First-principles data

r2SCAN meta-GGA run on niobium at the Σ9 (221)[1-10] symmetric tilt grain boundary in bcc molybdenum, solute replacing Mo at 1.1 Å from the GB plane, coverage of 1 atom per 0.89 nm² (remark: this method missed its lab check) finished: segregation energy from a substitutional site in bulk Mo (negative if bound) = -0.12 eV
r2SCAN meta-GGA run on S at the coincidence interface of Mo(001) with TiN(001), most stable interstitial site, one solute atom per 0.79 nm², matched at 8:9 surface cells, rotated by 45°, TiN strained by -0.7% and -0.7% (remark: not checked against measurements; an idealized interface, with no sites tried inside the TiN) finished: segregation energy from a substitutional site in bulk Mo (negative if bound) = -2.17 eV